{"compound": "Hf5ZnSb3", "space_group": "P63/mcm", "system": "(10-10) surface", "method": "r2SCAN", "surface energy [J/m²]": 1.20}
{"compound": "ZrPt₄Ga₆", "space_group": "P6̄m2", "method": "r2SCAN", "density [g/cm³]": 11.83, "energy above competing phases [meV/atom]": 115, "cohesive energy [eV/atom]": 4.79, "states at Fermi level [per eV per atom]": 0.28}
{"compound": "BeTe", "space_group": "Fm3̄m", "method": "HSE06", "volume [Å³ per atom]": 18.9}
{"compound": "(010)-oriented Ca₈PbZn₇O₁₆ surface", "space_group": "Cm", "method": "r2SCAN", "surface energy [J/m²]": 1.19}
{"compound": "Y2SeS", "space_group": "R3m", "method": "r2SCAN", "formation energy [eV per atom]": -2.15}
{"compound": "trechmannite (AgAsS₂)", "method": "evGW0", "calculated band gap [eV]": 2.34, "experiment": "AgAsS2 (phase not stated): band gap 2.11 eV (295 K, indirect, polarization parallel to crystal axis, indirect absorption edge)"}
{"compound": "U₃Ni₃Sn₄", "space_group": "I4̄3d", "method": "r2SCAN", "largest atomic moment [μB]": 2.16, "magnetisation [T]": 0.00, "size of the spin polarisation at Fermi level [%]": 0.00, "lead of parallel spins over the best other order [meV per magnetic atom]": -84}
{"compound": "WN₂", "space_group": "P6₄22", "method": "r2SCAN", "magnetic moment [μB per atom]": 0.00}